Computed values

ωB97M-V//ωB97X-D3(BJ) run on gaseous Cu(C2H4), name: (ethylene)copper finished: change in cation energy upon geometry optimization from the neutral structure = -0.42 eV, energy change of the anion on relaxation from the neutral geometry (anion consists of weakly bound fragments) = -0.60 eV
HSE06 run on monoclinic HfO2, Hf-site Ta, in the q = +1 charge state finished: on-site spring constant k_min of tantalum in the most compliant direction = 31.0 eV/Å², Ta self-force constant in the principal direction of intermediate stiffness = 31.3 eV/Å², largest eigenvalue of the on-site force-constant matrix of Ta = 32.5 eV/Å²
r2SCAN run on Si (Fd-3m), substitutional Sb on the Si site at the 90° Shockley partial dislocation, Burgers vector 1/6⟨112⟩, line along ⟨110⟩, glide plane (111), core structure: glide set, with the double-period reconstruction, one defect per 15.4 Å of line finished: d_min(Sb–X) in bulk, X = any neighboring atom, charge state +1 = 2.56 angstrom, net charge on the antimony atom from Löwdin population analysis, for the bulk defect with total charge +1 = 0.34 e
PBEsol run on polar orthorhombic (space group No. 29, Pca2_1) HfO2 containing Mo on 12.5% of cation sites and compensating cation-site vacancies on 6.25% of cation sites, zero external stress, single Hf26Mo4O64 SQS cell, concerted ferroelectric switching by O migration across the cation layers via Pbcm (remark: not checked against measurements) finished: ferroelectric switching energy barrier = 129.3 meV per formula unit, energy of the switched state relative to the initial state, with the dopant sites unchanged = -0.1 meV per formula unit, c-axis spontaneous polarization, half the polarization change on switching = 79.2 μC cm⁻²
r2SCAN+rVV10 run on model SiOCH: methylated a-SiO2, 2.8 Si-CH3 nm⁻², 1.4 OH nm⁻², reaction Ru(tmm)(CO)3 → Ru(tmm)(CO)2* + CO (Ru(tmm)(CO)3 = tricarbonyl(trimethylenemethane)ruthenium) at a full inhibitor layer of 1,3-dimethylimidazol-2-ylidene (bound by IMe + H* → C5H9N2*; 0.7 per nm²), 1.45 nm² supercell (remark: an unconfirmed saddle; one patch of a glass that a learned potential made; the slab may have a lower form) finished: dTS(Ru–O), reacting atoms = 2.75 angstrom, dTS(Ru–C), reacting atoms = 2.67 angstrom
CCSD(T)//ωB97X-D3(BJ) run on gas-phase ligand-exchange reaction Ga(C2H5)3 + Al(CH3)3 → Ga(C2H5)2(CH3) + Al(C2H5)(CH3)2 (remark: not checked against measurements) finished: molar reaction enthalpy ΔrH at T = 298 K = 4.4 kJ/mol
HSE06 run on 4H-SiC, carbon divacancy, 4H polytype, charge -1, spin 1/2, on the quasi-cubic site of C and the quasi-cubic site of C, about C1 symmetry, nucleus: Si with 4 C at 1.88 to 1.89 Å, 3.05 Å from the atom with the most spin (remark: the isotropic part lacks core polarization) finished: A_iso(²⁹Si) = -26.7 MHz, A_dip(²⁹Si) (A∥ = A_iso + 2A_dip) = -2.32 MHz
r2SCAN+rVV10//rev-vdW-DF2 run on the reaction H2* → 2 H* on Rh(211) precovered with 15.0 H per nm², 1.07 nm² cell (remark: the same calculation in rev-vdW-DF2 missed its lab check on clean surfaces' barriers; getting through the layer probably has a higher barrier; the slab's lower magnetic state isn't used; it binds differently on the clean surface; the top lies below the separated reactants or products) finished: change in transition-state energy from the clean surface, with both energies relative to the gas = 0.46 eV